Relaxed structures from a DFT study of the reaction O-H* + O-Si(SiCl3)Cl2* → (O)2Si(SiCl3)Cl* + HCl (later ligand exchange; following O-H* + Si2Cl6 → O-Si(SiCl3)Cl2* + HCl; the grafted Si is bonded to one OH of the surface; SiCl3 = trichlorosilyl) on hydroxylated monoclinic HfO2(-111), with 2.3 terminal OH and 2.3 bridging OH per nm²

They can include metastable forms, forms that only their symmetry keeps from distorting, and reference structures, such as a clean host or a free molecule. Many lattices were held, and may come from another functional. Learned potentials proposed many of the starting structures, and made any amorphous part.

A slab (5 Cl, 11 H, 36 Hf, 78 O and 2 Si atoms), relaxed in r2SCAN+rVV10 with the first 45 atoms held:
132
Lattice="11.8704 0 0 -4.9449 11.0328 0 0 0 27.5" pbc="T T F"
H 5.751 0.775 6.004
H 0.148 4.439 6
H 6.411 8.122 6.001
O 6.536 0.742 6.556
O 0.933 4.409 6.553
O 7.196 8.091 6.554
H 7.313 2.317 6.789
H 1.708 5.995 6.787
H -3.897 9.674 6.787
O 7.827 3.063 7.194
O 2.221 6.74 7.193
O -3.384 10.418 7.194
O 10.59 0.437 7.717
O 4.985 4.115 7.717
O -0.62 7.793 7.717
O 4.18 0.523 7.891
O -1.425 4.201 7.891
O 4.84 7.878 7.891
O 1.743 1.992 8.309
Hf 9.5 2.307 8.263
O 8.008 5.67 8.308
Hf 3.895 5.984 8.263
O 2.403 9.348 8.307
Hf -1.71 9.662 8.263
Hf 6.26 0.164 8.485
O 8.253 0.694 8.528
Hf 3.756 2.563 8.468
Hf 0.655 3.841 8.484
O 2.648 4.372 8.528
Hf -1.849 6.241 8.467
Hf 6.92 7.519 8.484
O -2.957 8.05 8.527
Hf 4.416 9.918 8.467
Hf 0.508 0.409 8.787
Hf 6.774 4.087 8.787
Hf 1.168 7.764 8.787
O 5.817 2.115 9.188
O 0.213 5.793 9.187
O 6.478 9.47 9.187
O -0.555 2.245 9.378
O 5.71 5.923 9.378
O 0.105 9.6 9.378
O 8.502 3.201 9.728
O 2.897 6.879 9.728
O -2.708 10.556 9.728
O 3.696 2.754 10.431
O -1.908 6.444 10.436
O 4.359 10.119 10.434
O 6.602 0.143 10.785
O 1.006 3.82 10.781
O 7.28 7.509 10.793
O 0.209 0.292 10.939
O 6.476 3.983 10.937
O 0.864 7.66 10.94
Hf 5.493 1.977 11.288
Hf -0.117 5.657 11.297
Hf 6.15 9.334 11.29
Hf -0.268 2.273 11.537
Hf 5.998 5.964 11.539
O 4.225 0.412 11.637
O -1.38 4.084 11.608
O 4.883 7.773 11.605
Hf 0.383 9.634 11.581
O 9.624 1.678 11.663
Hf 8.512 3.49 11.749
O 4.021 5.37 11.667
Hf 2.9 7.181 11.748
O -1.593 9.032 11.676
Hf -2.69 10.844 11.754
Hf 8.355 0.121 11.976
Hf 2.757 3.806 11.964
Hf -2.83 7.456 12.002
O 1.777 1.781 12.357
O 8.039 5.476 12.363
O 2.408 9.164 12.357
O 7.231 1.944 12.49
O 1.634 5.635 12.485
O -3.976 9.303 12.519
O 4.558 3.029 12.819
O 5.202 10.358 12.841
O -1.055 6.656 12.851
O -0.282 2.523 13.562
O 5.994 6.24 13.571
O 0.312 9.851 13.634
O 8.794 3.487 13.893
O 3.209 7.203 13.902
O 2.42 3.685 14.04
O -2.384 10.844 13.973
O -3.119 7.359 14.12
O 3.082 11.023 14.072
Hf 1.466 1.693 14.496
Hf 7.73 5.348 14.492
Hf 2.102 9.039 14.496
O 5.593 1.42 14.73
O -0.007 5.04 14.728
O 6.243 8.763 14.744
Hf -3.686 9.306 14.747
Hf 7.593 1.93 14.799
Hf 4.492 3.262 14.775
Hf 1.993 5.605 14.782
Hf 5.12 10.575 14.806
Hf -1.084 6.793 14.865
O 0.907 7.427 14.946
O 0.222 0.102 14.979
Hf -1.271 3.433 15.032
O 6.512 3.782 14.979
Hf 4.99 7.155 15.034
Hf -0.582 10.929 15.142
O 9.658 1.56 15.402
O 4.062 5.267 15.384
O 3.264 1.76 15.493
O 9.508 5.249 15.518
O 3.919 9.012 15.554
O -1.557 8.92 15.652
O 0.426 2.709 16.072
O 6.68 6.38 16.082
O 1.155 10.083 16.057
H 0.941 3.465 16.479
H 1.654 10.799 16.53
H 7.199 7.052 16.571
O 7.301 1.376 16.727
O 1.712 4.973 16.689
O -3.724 8.721 16.711
H 8.049 1.384 17.331
H 2.462 4.953 17.29
Si -2.19 8.782 17.289
Cl -0.888 6.994 17.538
Cl -1.371 10.829 17.673
Si -2.867 8.571 19.528
Cl 7.953 6.81 19.699
Cl -4.146 10.09 20.039
Cl -1.346 8.54 20.894

A slab (5 Cl, 11 H, 36 Hf, 78 O and 2 Si atoms), relaxed in r2SCAN+rVV10 with the first 45 atoms held:
132
Lattice="11.8704 0 0 -4.9449 11.0328 0 0 0 27.5" pbc="T T F"
H 5.751 0.775 6.004
H 0.148 4.439 6
H 6.411 8.122 6.001
O 6.536 0.742 6.556
O 0.933 4.409 6.553
O 7.196 8.091 6.554
H 7.313 2.317 6.789
H 1.708 5.995 6.787
H -3.897 9.674 6.787
O 7.827 3.063 7.194
O 2.221 6.74 7.193
O -3.384 10.418 7.194
O 10.59 0.437 7.717
O 4.985 4.115 7.717
O -0.62 7.793 7.717
O 4.18 0.523 7.891
O -1.425 4.201 7.891
O 4.84 7.878 7.891
O 1.743 1.992 8.309
Hf 9.5 2.307 8.263
O 8.008 5.67 8.308
Hf 3.895 5.984 8.263
O 2.403 9.348 8.307
Hf -1.71 9.662 8.263
Hf 6.26 0.164 8.485
O 8.253 0.694 8.528
Hf 3.756 2.563 8.468
Hf 0.655 3.841 8.484
O 2.648 4.372 8.528
Hf -1.849 6.241 8.467
Hf 6.92 7.519 8.484
O -2.957 8.05 8.527
Hf 4.416 9.918 8.467
Hf 0.508 0.409 8.787
Hf 6.774 4.087 8.787
Hf 1.168 7.764 8.787
O 5.817 2.115 9.188
O 0.213 5.793 9.187
O 6.478 9.47 9.187
O -0.555 2.245 9.378
O 5.71 5.923 9.378
O 0.105 9.6 9.378
O 8.502 3.201 9.728
O 2.897 6.879 9.728
O -2.708 10.556 9.728
O 3.696 2.754 10.431
O -1.908 6.445 10.437
O 4.358 10.119 10.434
O 6.602 0.144 10.785
O 1.006 3.82 10.781
O 7.28 7.508 10.793
O 0.21 0.292 10.939
O 6.476 3.983 10.937
O 0.864 7.66 10.94
Hf 5.493 1.977 11.288
Hf -0.117 5.657 11.298
Hf 6.15 9.334 11.29
Hf -0.268 2.274 11.537
Hf 5.998 5.964 11.54
O 4.225 0.412 11.636
O -1.38 4.084 11.608
O 4.883 7.773 11.605
Hf 0.383 9.634 11.581
O 9.624 1.678 11.664
Hf 8.512 3.491 11.749
O 4.021 5.37 11.667
Hf 2.9 7.181 11.747
O -1.592 9.033 11.676
Hf -2.69 10.844 11.754
Hf 8.356 0.121 11.976
Hf 2.756 3.806 11.964
Hf -2.83 7.457 12.002
O 1.777 1.781 12.357
O 8.039 5.477 12.363
O 2.409 9.164 12.357
O 7.231 1.944 12.489
O 1.634 5.636 12.485
O -3.976 9.303 12.518
O 4.558 3.029 12.819
O 5.202 10.358 12.841
O -1.054 6.657 12.852
O -0.281 2.524 13.562
O 5.995 6.241 13.571
O 0.311 9.849 13.634
O 8.794 3.488 13.893
O 3.208 7.203 13.902
O 2.42 3.685 14.04
O -2.384 10.844 13.973
O -3.119 7.359 14.121
O 3.082 11.023 14.072
Hf 1.466 1.693 14.496
Hf 7.73 5.348 14.493
Hf 2.102 9.039 14.496
O 5.594 1.421 14.731
O -0.007 5.04 14.729
O 6.243 8.763 14.743
Hf -3.686 9.307 14.746
Hf 7.594 1.931 14.799
Hf 4.492 3.263 14.775
Hf 1.993 5.605 14.782
Hf 5.121 10.575 14.806
Hf -1.084 6.794 14.866
O 0.907 7.428 14.946
O 0.222 0.103 14.981
Hf -1.27 3.433 15.033
O 6.513 3.782 14.98
Hf 4.99 7.155 15.034
Hf -0.581 10.929 15.14
O 9.659 1.56 15.403
O 4.062 5.267 15.385
O 3.265 1.76 15.492
O 9.508 5.248 15.519
O 3.919 9.013 15.554
O -1.556 8.923 15.651
O 0.426 2.707 16.073
O 6.679 6.38 16.083
O 1.157 10.084 16.056
H 0.94 3.461 16.48
H 1.655 10.798 16.532
H 7.198 7.05 16.575
O 7.302 1.38 16.727
O 1.711 4.972 16.689
O -3.723 8.727 16.711
H 8.051 1.388 17.33
H 2.46 4.953 17.291
Si -2.189 8.79 17.289
Cl -0.899 6.998 17.543
Cl -1.359 10.836 17.672
Si -2.883 8.606 19.524
Cl 7.915 6.857 19.693
Cl -4.15 10.146 20.003
Cl -1.384 8.568 20.914

A slab (5 Cl, 11 H, 36 Hf, 78 O and 2 Si atoms), relaxed in r2SCAN+rVV10 with the first 45 atoms held:
132
Lattice="11.8704 0 0 -4.9449 11.0328 0 0 0 27.5" pbc="T T F"
H 5.751 0.775 6.004
H 0.148 4.439 6
H 6.411 8.122 6.001
O 6.536 0.742 6.556
O 0.933 4.409 6.553
O 7.196 8.091 6.554
H 7.313 2.317 6.789
H 1.708 5.995 6.787
H -3.897 9.674 6.787
O 7.827 3.063 7.194
O 2.221 6.74 7.193
O -3.384 10.418 7.194
O 10.59 0.437 7.717
O 4.985 4.115 7.717
O -0.62 7.793 7.717
O 4.18 0.523 7.891
O -1.425 4.201 7.891
O 4.84 7.878 7.891
O 1.743 1.992 8.309
Hf 9.5 2.307 8.263
O 8.008 5.67 8.308
Hf 3.895 5.984 8.263
O 2.403 9.348 8.307
Hf -1.71 9.662 8.263
Hf 6.26 0.164 8.485
O 8.253 0.694 8.528
Hf 3.756 2.563 8.468
Hf 0.655 3.841 8.484
O 2.648 4.372 8.528
Hf -1.849 6.241 8.467
Hf 6.92 7.519 8.484
O -2.957 8.05 8.527
Hf 4.416 9.918 8.467
Hf 0.508 0.409 8.787
Hf 6.774 4.087 8.787
Hf 1.168 7.764 8.787
O 5.817 2.116 9.188
O 0.213 5.793 9.187
O 6.478 9.47 9.187
O -0.556 2.245 9.378
O 5.71 5.923 9.378
O 0.104 9.6 9.378
O 8.502 3.201 9.728
O 2.897 6.879 9.728
O -2.708 10.556 9.728
O 3.701 2.777 10.429
O -1.904 6.448 10.437
O 4.363 10.117 10.439
O 6.616 0.141 10.784
O 1.006 3.834 10.775
O 7.274 7.52 10.806
O 0.206 0.288 10.941
O 6.472 3.988 10.945
O 0.861 7.653 10.936
Hf 5.496 1.984 11.288
Hf -0.11 5.654 11.293
Hf 6.139 9.338 11.297
Hf -0.268 2.281 11.533
Hf 0.388 9.632 11.538
O 4.223 0.413 11.583
O -1.383 4.09 11.598
Hf 5.994 5.973 11.597
O 4.88 7.767 11.612
O 9.631 1.67 11.681
Hf 8.509 3.488 11.746
O 4.03 5.367 11.704
O -1.602 9.04 11.676
Hf -2.69 10.867 11.735
Hf 2.908 7.171 11.76
Hf 8.363 0.111 11.993
Hf 2.754 3.801 11.976
Hf -2.841 7.459 11.987
O 1.77 1.805 12.321
O 8.038 5.474 12.35
O 2.415 9.147 12.352
O 7.234 1.948 12.483
O 1.634 5.631 12.495
O -3.981 9.31 12.551
O 4.538 2.997 12.826
O -1.058 6.678 12.851
O 5.208 10.303 12.878
O -0.269 2.565 13.549
O 6.033 6.302 13.645
O 0.347 9.884 13.568
O 8.793 3.503 13.889
O 3.196 7.202 13.949
O -2.378 10.909 13.879
O 8.017 0.009 14.063
O 2.404 3.647 14.06
O -3.17 7.35 14.099
Hf 1.479 1.713 14.479
Hf 7.733 5.338 14.477
Hf 2.103 9.041 14.489
O 5.595 1.385 14.71
O -0.002 5.074 14.736
Hf -3.609 9.337 14.67
O 0.245 0.121 14.847
Hf 7.585 1.927 14.789
Hf 4.485 3.212 14.79
Hf 1.995 5.601 14.805
Hf -1.113 6.869 14.821
Hf 5.15 10.607 14.855
Hf -1.256 3.468 15.016
O 6.508 3.763 14.978
O 0.882 7.452 14.997
Hf -0.595 10.853 15.036
O 6.342 8.762 15.08
Hf 4.937 7.177 15.182
O 4.081 5.194 15.267
O 9.66 1.584 15.394
O -1.628 8.948 15.43
O 3.906 9.07 15.43
O -2.332 5.282 15.489
O 3.263 1.658 15.562
O 0.422 2.705 16.074
O 1.062 10.074 16.085
O 6.853 6.31 16.184
H 0.945 3.436 16.501
H 1.585 10.817 16.497
O 7.291 1.327 16.712
O 1.735 4.995 16.71
O -3.555 9.617 16.973
H -2.669 9.207 17.082
H 8.047 1.315 17.306
H 2.475 5.109 17.318
Cl 4.303 7.131 17.602
Si 7.176 6.761 17.699
Cl 5.612 10.43 17.74
Cl -2.576 6.813 17.984
Si 7.147 9.077 18.055
Cl 6.661 5.438 19.147
Cl -4.103 9.466 19.953

A slab (5 Cl, 11 H, 36 Hf, 78 O and 2 Si atoms), relaxed in r2SCAN+rVV10 with the first 45 atoms held:
132
Lattice="11.8704 0 0 -4.9449 11.0328 0 0 0 27.5" pbc="T T F"
H 5.751 0.775 6.004
H 0.148 4.439 6
H 6.411 8.122 6.001
O 6.536 0.742 6.556
O 0.933 4.409 6.553
O 7.196 8.091 6.554
H 7.313 2.317 6.789
H 1.708 5.995 6.787
H -3.897 9.674 6.787
O 7.827 3.063 7.194
O 2.221 6.74 7.193
O -3.384 10.418 7.194
O 10.59 0.437 7.717
O 4.985 4.115 7.717
O -0.62 7.793 7.717
O 4.18 0.523 7.891
O -1.425 4.201 7.891
O 4.84 7.878 7.891
O 1.743 1.992 8.309
Hf 9.5 2.307 8.263
O 8.008 5.67 8.308
Hf 3.895 5.984 8.263
O 2.403 9.348 8.307
Hf -1.71 9.662 8.263
Hf 6.26 0.164 8.485
O 8.253 0.694 8.528
Hf 3.756 2.563 8.468
Hf 0.655 3.841 8.484
O 2.648 4.372 8.528
Hf -1.849 6.241 8.467
Hf 6.92 7.519 8.484
O -2.957 8.05 8.527
Hf 4.416 9.918 8.467
Hf 0.508 0.409 8.787
Hf 6.774 4.087 8.787
Hf 1.168 7.764 8.787
O 5.817 2.116 9.188
O 0.213 5.793 9.187
O 6.478 9.47 9.187
O -0.556 2.245 9.378
O 5.71 5.923 9.378
O 0.104 9.6 9.378
O 8.502 3.201 9.728
O 2.897 6.879 9.728
O -2.708 10.556 9.728
O 3.703 2.782 10.425
O -1.904 6.463 10.438
O 4.372 10.131 10.44
O 6.624 0.138 10.789
O 1.004 3.834 10.767
O 7.278 7.53 10.804
O 0.208 0.287 10.944
O 6.472 3.993 10.946
O 0.862 7.655 10.94
Hf 5.497 1.981 11.286
Hf -0.115 5.658 11.293
Hf 6.14 9.345 11.307
Hf -0.268 2.282 11.528
Hf 0.393 9.634 11.536
O 4.222 0.412 11.571
O -1.389 4.094 11.582
Hf 5.995 5.987 11.586
O 4.874 7.767 11.578
O 9.636 1.67 11.695
Hf 8.507 3.495 11.742
O 4.04 5.366 11.721
O -1.6 9.044 11.688
Hf -2.692 10.866 11.736
Hf 2.909 7.165 11.763
Hf 8.376 0.103 12.002
Hf 2.75 3.802 11.97
Hf -2.844 7.467 11.994
O 1.774 1.808 12.315
O 8.026 5.49 12.343
O 2.435 9.141 12.353
O 7.238 1.948 12.476
O 1.626 5.622 12.487
O -3.98 9.304 12.576
O 4.526 2.984 12.817
O -1.074 6.675 12.861
O 5.218 10.273 12.9
O -0.253 2.602 13.535
O 6.062 6.421 13.645
O 0.386 9.906 13.556
O 8.798 3.522 13.869
O 3.184 7.161 13.945
O -2.352 10.925 13.88
O 8.026 0.023 14.076
O 2.41 3.651 14.058
O -3.183 7.37 14.128
Hf 1.48 1.722 14.468
Hf 7.737 5.351 14.47
Hf 2.131 9.032 14.478
O 0.235 0.116 14.726
O 5.6 1.399 14.688
O -0.001 5.09 14.734
Hf -3.508 9.355 14.705
Hf 7.582 1.956 14.761
Hf 4.479 3.204 14.779
Hf 1.984 5.601 14.813
Hf -1.111 6.882 14.836
O 6.49 3.777 14.893
Hf 5.148 10.695 14.89
Hf -1.253 3.493 15.001
O 0.889 7.461 14.999
Hf -0.561 10.862 15.029
Hf 4.924 7.105 15.213
O 4.091 5.193 15.265
O 4.008 9.028 15.275
O 9.652 1.631 15.354
O -1.566 8.965 15.351
O -2.334 5.28 15.47
O 3.268 1.657 15.56
O 6.471 8.848 15.639
O 0.414 2.699 16.056
O 1.107 10.084 16.072
O 6.821 6.205 16.168
H 0.94 3.417 16.505
H 1.615 10.835 16.486
O 7.281 1.385 16.687
O 1.736 4.961 16.704
O -3.577 9.839 16.871
H 8.001 1.396 17.325
H 2.438 5.111 17.348
Si 6.854 9.098 17.442
H -2.853 9.76 17.506
Si 7.245 6.822 17.618
Cl 4.136 7.167 17.562
Cl 5.334 10.603 17.558
Cl -2.515 6.938 17.837
Cl 6.722 5.61 19.154
Cl 7.362 9.447 19.528

A slab (5 Cl, 11 H, 36 Hf, 78 O and 2 Si atoms), relaxed in r2SCAN+rVV10 with the first 45 atoms held:
132
Lattice="11.8704 0 0 -4.9449 11.0328 0 0 0 27.5" pbc="T T F"
H 5.751 0.775 6.004
H 0.148 4.439 6
H 6.411 8.122 6.001
O 6.536 0.742 6.556
O 0.933 4.409 6.553
O 7.196 8.091 6.554
H 7.313 2.317 6.789
H 1.708 5.995 6.787
H -3.897 9.674 6.787
O 7.827 3.063 7.194
O 2.221 6.74 7.193
O -3.384 10.418 7.194
O 10.59 0.437 7.717
O 4.985 4.115 7.717
O -0.62 7.793 7.717
O 4.18 0.523 7.891
O -1.425 4.201 7.891
O 4.84 7.878 7.891
O 1.743 1.992 8.309
Hf 9.5 2.307 8.263
O 8.008 5.67 8.308
Hf 3.895 5.984 8.263
O 2.403 9.348 8.307
Hf -1.71 9.662 8.263
Hf 6.26 0.164 8.485
O 8.253 0.694 8.528
Hf 3.756 2.563 8.468
Hf 0.655 3.841 8.484
O 2.648 4.372 8.528
Hf -1.849 6.241 8.467
Hf 6.92 7.519 8.484
O -2.957 8.05 8.527
Hf 4.416 9.918 8.467
Hf 0.508 0.409 8.787
Hf 6.774 4.087 8.787
Hf 1.168 7.764 8.787
O 5.817 2.116 9.188
O 0.213 5.793 9.187
O 6.478 9.47 9.187
O -0.556 2.245 9.378
O 5.71 5.923 9.378
O 0.104 9.6 9.378
O 8.502 3.201 9.728
O 2.897 6.879 9.728
O -2.708 10.556 9.728
O 3.7 2.774 10.423
O -1.91 6.449 10.433
O 4.374 10.125 10.438
O 6.616 0.14 10.792
O 1.003 3.827 10.766
O 7.277 7.525 10.8
O 0.208 0.285 10.939
O 6.47 3.994 10.94
O 0.861 7.66 10.945
Hf 5.497 1.98 11.283
Hf -0.11 5.653 11.285
Hf 6.146 9.344 11.293
Hf -0.27 2.278 11.529
O 4.222 0.41 11.57
O -1.386 4.09 11.591
Hf 5.996 5.979 11.587
O 4.884 7.768 11.597
Hf 0.386 9.639 11.593
O 9.629 1.671 11.678
Hf 8.505 3.491 11.745
O 4.042 5.368 11.718
O -1.603 9.038 11.698
Hf -2.678 10.868 11.738
Hf 2.906 7.172 11.752
Hf 8.36 0.116 11.982
Hf 2.752 3.803 11.961
Hf -2.845 7.454 11.98
O 1.77 1.799 12.317
O 2.446 9.149 12.341
O 8.021 5.477 12.351
O 7.23 1.959 12.476
O 1.631 5.63 12.469
O -3.974 9.307 12.567
O 4.529 2.98 12.811
O -1.077 6.666 12.836
O 5.233 10.3 12.881
O -0.281 2.553 13.543
O 0.383 9.908 13.612
O 6.059 6.387 13.663
O 8.801 3.514 13.893
O 3.187 7.155 13.937
O -2.321 10.926 13.918
O 8.045 0.049 14.049
O 2.395 3.66 14.028
O -3.201 7.34 14.105
Hf 1.477 1.71 14.465
Hf 7.749 5.341 14.49
Hf 2.113 9.04 14.465
O -0.004 5.056 14.689
Hf -3.447 9.344 14.653
O 0.245 0.073 14.774
O 5.594 1.397 14.774
Hf 7.569 1.947 14.797
Hf 4.475 3.201 14.768
Hf 1.967 5.586 14.798
Hf -1.1 6.868 14.8
Hf 5.137 10.704 14.83
O 6.491 3.779 14.898
Hf -1.252 3.48 15.011
O 0.895 7.434 14.977
Hf 4.876 7.071 15.171
Hf -0.572 10.877 15.247
O 4.065 5.184 15.287
O -1.549 8.887 15.27
O 4.021 9.055 15.27
O 9.664 1.604 15.394
O 3.241 1.729 15.513
O -2.322 5.293 15.507
O 6.442 8.75 15.535
O 1.255 10.067 16.041
O 0.411 2.687 16.061
O 6.832 6.164 16.241
H 0.943 3.407 16.502
H 1.714 10.771 16.558
O 7.342 1.431 16.738
O 1.701 4.96 16.695
O -3.594 9.636 16.85
Si 6.808 8.938 17.151
H 8.103 1.455 17.324
H 2.412 5.085 17.333
H -2.785 9.922 17.387
Cl 4.132 7.216 17.538
Si 7.204 6.72 17.721
Cl -1.117 10.79 17.714
Cl 5.577 10.43 17.86
Cl -2.628 6.785 18.093
Cl 6.482 5.639 19.267

A slab (4 Cl, 10 H, 36 Hf, 78 O and 2 Si atoms), relaxed in r2SCAN+rVV10 with the first 45 atoms held:
130
Lattice="11.8704 0 0 -4.9449 11.0328 0 0 0 27.5" pbc="T T F"
H 5.751 0.775 6.004
H 0.148 4.439 6
H 6.411 8.122 6.001
O 6.536 0.742 6.556
O 0.933 4.409 6.553
O 7.196 8.091 6.554
H 7.313 2.317 6.789
H 1.708 5.995 6.787
H -3.897 9.674 6.787
O 7.827 3.063 7.194
O 2.221 6.74 7.193
O -3.384 10.418 7.194
O 10.59 0.437 7.717
O 4.985 4.115 7.717
O -0.62 7.793 7.717
O 4.18 0.523 7.891
O -1.425 4.201 7.891
O 4.84 7.878 7.891
O 1.743 1.992 8.309
Hf 9.5 2.307 8.263
O 8.008 5.67 8.308
Hf 3.895 5.984 8.263
O 2.403 9.348 8.307
Hf -1.71 9.662 8.263
Hf 6.26 0.164 8.485
O 8.253 0.694 8.528
Hf 3.756 2.563 8.468
Hf 0.655 3.841 8.484
O 2.648 4.372 8.528
Hf -1.849 6.241 8.467
Hf 6.92 7.519 8.484
O -2.957 8.05 8.527
Hf 4.416 9.918 8.467
Hf 0.508 0.409 8.787
Hf 6.774 4.087 8.787
Hf 1.168 7.764 8.787
O 5.817 2.116 9.188
O 0.213 5.793 9.187
O 6.478 9.47 9.187
O -0.556 2.245 9.378
O 5.71 5.923 9.378
O 0.104 9.6 9.378
O 8.502 3.201 9.728
O 2.897 6.879 9.728
O -2.708 10.556 9.728
O 3.704 2.784 10.426
O -1.907 6.459 10.437
O 4.372 10.126 10.438
O 6.622 0.142 10.783
O 1.004 3.831 10.77
O 7.277 7.518 10.801
O 0.204 0.288 10.94
O 6.475 3.996 10.945
O 0.863 7.655 10.939
Hf 5.495 1.981 11.284
Hf -0.114 5.657 11.289
Hf 6.151 9.34 11.301
Hf -0.268 2.28 11.532
Hf 0.391 9.637 11.54
O 4.22 0.412 11.557
O -1.387 4.093 11.588
Hf 5.998 5.981 11.595
O 4.881 7.766 11.595
O 9.632 1.673 11.693
Hf 8.507 3.5 11.746
O 4.04 5.365 11.723
O -1.593 9.041 11.696
Hf -2.695 10.862 11.735
Hf 2.91 7.167 11.756
Hf 8.367 0.111 11.985
Hf 2.751 3.798 11.971
Hf -2.849 7.469 11.998
O 1.768 1.8 12.318
O 2.436 9.141 12.35
O 8.026 5.489 12.363
O 7.235 1.959 12.476
O 1.632 5.625 12.485
O -3.977 9.303 12.553
O 4.528 2.979 12.819
O -1.073 6.671 12.846
O 5.215 10.283 12.888
O -0.266 2.578 13.545
O 0.412 9.954 13.555
O 6.054 6.384 13.664
O 8.803 3.527 13.889
O 3.192 7.17 13.941
O -2.331 10.928 13.884
O 8.032 0.04 14.057
O 2.405 3.64 14.053
O -3.178 7.364 14.137
Hf 1.475 1.708 14.476
Hf 7.741 5.358 14.503
Hf 2.121 9.041 14.478
O 0.234 0.096 14.735
O 5.611 1.402 14.713
O 0.004 5.069 14.709
Hf -3.431 9.363 14.732
Hf 7.585 1.958 14.771
Hf 4.479 3.194 14.779
Hf 1.981 5.588 14.805
Hf -1.095 6.875 14.812
Hf 5.136 10.696 14.844
O 6.495 3.779 14.92
Hf -1.248 3.489 15.013
O 0.907 7.446 14.979
Hf -0.551 10.862 15.06
Hf 4.879 7.093 15.188
O 4.077 5.175 15.262
O -1.468 8.927 15.27
O 3.976 9.071 15.311
O 9.659 1.613 15.382
O -2.321 5.295 15.506
O 6.384 8.763 15.474
O 3.271 1.659 15.561
O 0.414 2.689 16.064
O 1.124 10.084 16.08
O 6.811 6.194 16.237
H 0.944 3.411 16.506
H 1.643 10.831 16.491
O 7.308 1.366 16.699
O 1.714 4.942 16.695
O -3.534 9.633 16.77
Si 6.894 9.016 17.073
H 8.063 1.355 17.294
H 2.419 5.103 17.333
Cl 4.011 7.172 17.506
Si 7.195 6.795 17.705
Cl 5.582 10.476 17.766
Cl -2.639 6.762 18.088
Cl 6.427 5.74 19.256
